Simulation summary

At the r2SCAN-L level, cesium rubidium lead bromide (CsRbPb2Br6) (Pmn21) (remark: doubtful: it includes the strain energy of another functional's geometry) shows a mixing enthalpy with respect to Pnma CsPbBr3 and Pnma RbPbBr3 of 0.218 meV/atom.

According to r2SCAN+rVV10, Cs3RbPb4Br12 (Pm) (remark: doubtful: it includes the strain energy of another functional's geometry) has a mixing enthalpy with respect to Pnma CsPbBr3 and Pnma RbPbBr3 of 0.156 meV/atom.

According to r2SCAN-L, cesium rubidium lead bromide (CsRb3Pb4Br12) (Pm) (remark: doubtful: it includes the strain energy of another functional's geometry) has a mixing enthalpy with respect to Pnma CsPbBr3 and Pnma RbPbBr3 of 0.218 meV/atom.